Computed values

* ScPO4 [P6222]: evGW@r2SCAN calculated minimum direct energy gap 9.460 eV
* Ne [Im-3m], +3% biaxial strain in the (001) plane, other dimensions held: r2SCAN+D3(BJ) electron band mass 0.77 m_0 [measured: unstrained Ne (solid, Fm-3m): electron mass 0.5 m_e (from Wannier series of methyl iodide impurity, impurity absorption spectra)]
* Ag2GeSSe2 [Cmc21, orthorhombic]: DFT-LDA (remark: doubtful: it includes the strain energy of another functional's geometry) formation enthalpy -0.12 eV atom⁻¹
* MgInF5 [Immm, orthorhombic]: DFT-LDA calculated electronic band gap 3.61 eV
* Nb10Sn7 [P-31m]: r2SCAN meta-GGA bulk modulus B 154 GPa
* GaBN2 [P3m1], +2% biaxial strain in the (0001) plane, other dimensions held: DFT-LDA reciprocal of the direction-averaged inverse hole effective mass 0.701 m_0, strain energy Es 12.05 meV per atom, average in-plane stress (tensile positive) 10.96 GPa
* Al6Si5 [R-3c, rhombohedral], on the lattice of Al6Ge5: HSE12 calculated minimum direct energy gap 1.351 eV
* HgAsN [P3m1, trigonal]: DFT-LDA volume per atom 16.3 A^3/atom
* ZnH12TeO9 [R3]: DFT (PBEsol) bulk modulus B 43 GPa
* ordered TiSe0.25Te1.75 [Pm, monoclinic]: rev-vdW-DF2 formation enthalpy -0.65 eV atom⁻¹
* Ba2AsVN4 [P4mm, tetragonal]: r2SCAN meta-GGA density 5.966 g/cm^3, average nearest-neighbour interatomic distance 2.116 Å, a 4.048 Å, lattice parameter c 7.757 Å, mean first-shell distance ⟨R⟩ for the As site 1.802 Å
* CsMnFeCl6 [P312]: WC (remark: not the ground state; doubtful: the smearing may have much effect on the result) calculated electronic band gap 0.27 eV
* Pb2SnSSe2 [Imm2, orthorhombic]: r2SCAN meta-GGA formation enthalpy -0.59 eV atom⁻¹
* FePt6Hg [P4/mmm, tetragonal]: rSCAN D(E) averaged from about 0.2 eV below to about 0.2 eV above EF 0.728 states/eV per atom, spin polarisation near the Fermi level 1.98 %, largest on-site spin moment 3.484 μ_B
* delafossite copper scandium oxide [R-3m, rhombohedral]: RPA@r2SCAN formation enthalpy -2.63 eV atom⁻¹
* ordered Ta0.5Nb0.5VS3 [R3, rhombohedral]: DFT (PBEsol) volume per atom 16.4 A^3/atom
* W2Nb2CN [P3m1, trigonal]: vdW-DF-C09 (remark: doubtful: it includes the strain energy of another functional's geometry) formation enthalpy -0.49 eV atom⁻¹
* LaCu [P63/mmc, hexagonal]: r2SCAN meta-GGA D(E) averaged from about 0.2 eV below to about 0.2 eV above EF 1.175 states/eV per atom, Hill shear modulus 7.97 GPa, E_VRH 21.23 GPa, elastic constant C11 62.21 GPa, elastic constant C12 42.64 GPa, elastic constant C13 15.17 GPa
* Mg3IrO6 [R-3, rhombohedral], -1% biaxial strain in the (0001) plane: DFT (PBEsol) spectral reflectance at 589 nm 30.65 %, real refractive index (589 nm) 1.615, k (589 nm) 1.574, real refractive index (193 nm) 1.995, k (193 nm) 1.322
* Ru3Al4 [R-3m, rhombohedral]: MS-PBEl D(E) averaged from about 0.2 eV below to about 0.2 eV above EF 0.415 states/eV per atom
* Sc2STe2 [R-3m, rhombohedral], -1.6% biaxial strain in the (0001) plane: r2SCAN+rVV10 volume per atom 25.5 A^3/atom
* Co4Ni5Pt [Amm2, orthorhombic], +3.6% shear strain between [100] and [001]: r2SCAN meta-GGA magnetic moment per atom 1.15 μB per atom
* V3CoNi3Si5 [R3m, rhombohedral]: BEEF-vdW magnetic moment per atom 0.10 μB per atom
* Rb2CaCl2Br2 [I4/mmm, tetragonal]: DFT (PBEsol) elastic constant C13 8.06 GPa, elastic constant C33 33.99 GPa, elastic constant C44 4.88 GPa, Poisson's ratio from the Hill-averaged bulk and shear moduli 0.298, vL (polycrystal) 3.166 km s⁻¹, transverse sound velocity vt of the polycrystalline aggregate 1.698 km s⁻¹